compound; case; theory; remark; molecular adsorption energy (negative if bound) [eV]
amorphous HfO₂ surface with an OH density of 6.7 nm⁻²; 1-octanethiol adsorbed, 2.39 nm² of surface per supercell; r2SCAN+rVV10; "not checked against measurements; one patch of a glass that a learned potential made"; -1.53